{"formula": "a-SiO₂ with an OH site density of 4.1 sites/nm²", "case": "reaction [C2H3O2]* + Ru(PhEt)(Et-chd) → [C2H3O2]Ru(PhEt)* + Et-chd (Ru(PhEt)(Et-chd) = (1-ethyl-1,4-cyclohexadiene)(ethylbenzene)ruthenium) at a full inhibitor layer of acetic acid (bound by AcOH + OH* → C2H3O2* + H2O; 3.4 per nm²), less one molecule per cell,, 1.45 nm² cell, gas at 10 Pa", "xc": "transition-state theory on HSE06-D3(BJ)//r2SCAN+rVV10", "remark": "not checked against measurements; crowded by its periodic images; from a constrained structure, not a true saddle; one patch of a glass that a learned potential made; the products lie above the transition state; the slab has a lower form; with estimated vibrations", "log10 of the net rate per site in s⁻¹, ignoring competing reactions (150 °C)": -25.1, "log10 of the net rate per site in s⁻¹, ignoring competing reactions (250 °C)": -20.3, "log10 of the net rate per site in s⁻¹, ignoring competing reactions (350 °C)": -17.4}
{"formula": "amorphous Si3N4 with 4.3 NH2 and 4.3 NH per nm²", "case": "reaction [C6H5O]* + MoO2Cl2 → Cl* + [C6H5O]MoO2Cl at a full inhibitor layer of phenol (bound by phenol → C6H5O* + H*; 1.7 per nm²), less one molecule per cell,, 1.16 nm² cell, gas at 10 Pa", "xc": "transition-state theory on rev-vdW-DF2//r2SCAN+rVV10", "remark": "not checked against measurements; its edge-sharing tetrahedra may be unusually reactive; one patch of a glass that a learned potential made; the slab has a lower form; with estimated vibrations", "log10 of the net rate per site in s⁻¹, ignoring competing reactions (250 °C)": -8.4, "log10 of the net rate per site in s⁻¹, ignoring competing reactions (400 °C)": -6.9, "log10 of the net rate per site in s⁻¹, ignoring competing reactions (550 °C)": -5.9}
{"formula": "bare Ru(0001)", "case": "reaction HfCpCl3 → C5H4Cl3Hf* + H* (by C-H scission; HfCpCl3 = trichloro(cyclopentadienyl)hafnium) at a full inhibitor layer of butanethiol (bound by BuSH → C4H9S* + ½ H2; 5.7 per nm²), less one molecule per cell,, 1.57 nm² cell, gas at 10 Pa", "xc": "transition-state theory on r2SCAN+rVV10", "remark": "not checked against measurements; an unconfirmed saddle; assumes that the H is carried off; with estimated vibrations", "log10 of the net rate per site in s⁻¹, ignoring competing reactions (150 °C)": -7.4, "log10 of the net rate per site in s⁻¹, ignoring competing reactions (250 °C)": -6.4, "log10 of the net rate per site in s⁻¹, ignoring competing reactions (350 °C)": -5.6}
{"formula": "a-HfO₂ with an OH site density of 6.7 sites/nm²", "case": "reaction [C5H7O2]* + MoCl5 → Cl* + [C5H7O2]MoCl4* at a full inhibitor layer of acetylacetone (enol) (bound by Hacac + OH* → C5H7O2* + H2O; 3.3 per nm²), less one molecule per cell,, 1.19 nm² cell, gas at 10 Pa", "xc": "transition-state theory on r2SCAN+rVV10", "remark": "not checked against measurements; its electronic state is in doubt; one patch of a glass that a learned potential made; the product can fall back, so it assumes a further step that takes 1 s; with estimated vibrations", "log10 of the net rate per site in s⁻¹, ignoring competing reactions (250 °C)": -11.8, "log10 of the net rate per site in s⁻¹, ignoring competing reactions (400 °C)": -12.3, "log10 of the net rate per site in s⁻¹, ignoring competing reactions (550 °C)": -12.6}